r2SCAN+rVV10//rev-vdW-DF2 predicts that dissociation of adsorbed cyclo[C(CH₂CH₃)CH₂CH₂CH₂CH₂] into cyclo[C(CH₂CH₃)CH₂CH₂CH₂CH]* and H* on Ru(101̄1) (remark: the same calculation in rev-vdW-DF2 missed its lab check; the top lies below the separated reactants or products) has an activation barrier from the adsorbed reactant of -0.01 eV.
r2SCAN+rVV10//rev-vdW-DF2 gives the reaction IrCp(CO)* → Ir(CO)* + (Cp)* on Al/Ir-terminated IrAl(110) (remark: the same calculation in rev-vdW-DF2 missed its lab check) an activation barrier from the adsorbed reactant of 1.09 eV.
rev-vdW-DF2 predicts that Ti(CH₃C(CH₂)CH₃)I3* → TiI₃* + CH₃C(CH₂)CH₃* on the Al-terminated γ-TiAl(110) surface (remark: this method missed its lab check; only an estimate, as no saddle converged) has an activation barrier from the adsorbed reactant of 0.24 eV.
optB88-vdW//rev-vdW-DF2 predicts that Al(C₂H₅)₂F* → Al(C₂H₅)₂* + F* on the Al-terminated Al₃Ta(110) surface (remark: the same calculation in rev-vdW-DF2 missed its lab check) has an activation barrier from the adsorbed reactant of 0.68 eV and an energy of the transition state relative to the gas-phase reactant of -1.06 eV.
optB88-vdW//rev-vdW-DF2 gives the reaction CH2NH* → CH2N* + H* on Ru/Si-terminated CsCl-type RuSi(110) (remark: the same calculation in rev-vdW-DF2 missed its lab check) an activation barrier from the adsorbed reactant of 0.89 eV and an energy of the transition state relative to the gas-phase reactant of -0.30 eV.
optB88-vdW//rev-vdW-DF2 gives the reaction Ti(CH3CH(CH3)O)* → Ti(CH3C(CH3)O)* + H* on Si-terminated C54-TiSi2(111) (remark: the same calculation in rev-vdW-DF2 missed its lab check; the barrier may be too low, as DFT didn't follow the whole path; the saddle is mainly another motion than the bond's breaking) an activation barrier from the adsorbed reactant of 1.18 eV.
optB88-vdW//rev-vdW-DF2 gives the elementary step COH* → CO* + H* at the Ni/Si-terminated (111) surface of NiSi (remark: the same calculation in rev-vdW-DF2 missed its lab check) an activation barrier from the adsorbed reactant of 0.49 eV.
RPBE//rev-vdW-DF2 gives SiBr₂Cl* → SiBrCl* + Br* on the Si-terminated NbSi₂(101̄2) surface an activation barrier from the adsorbed reactant of 0.17 eV.
r2SCAN+rVV10//rev-vdW-DF2 gives the elementary step SiHCH₂CHCH₂* → SiCH₂CHCH₂* + H* on the Si-terminated (011) surface of PtSi (axes b < a < c) (remark: the same calculation in rev-vdW-DF2 missed its lab check) an activation barrier from the adsorbed reactant of 0.69 eV.
r2SCAN+rVV10//rev-vdW-DF2 gives the bond scission of adsorbed BCl₃ that gives BCl₂* and Cl* on rhodium (211) (remark: the same calculation in rev-vdW-DF2 missed its lab check; the slab's lower magnetic state isn't used) an activation barrier from the adsorbed reactant of 0.05 eV and an energy of the transition state relative to the gas-phase reactant of -2.11 eV.
optB88-vdW//rev-vdW-DF2 predicts that the reaction Ir(Cp)* → Ir(cyclo[CCHCHCHCH])* + H* on Ir(211) (remark: the same calculation in rev-vdW-DF2 missed its lab check) has an activation barrier from the adsorbed reactant of 0.77 eV.
rev-vdW-DF2 gives the bond scission of adsorbed CH₃CH₂CH₂ that gives CH₃CHCH₂* and H* on molybdenum (110) (remark: this method missed its lab check) an activation barrier from the adsorbed reactant of 0.24 eV.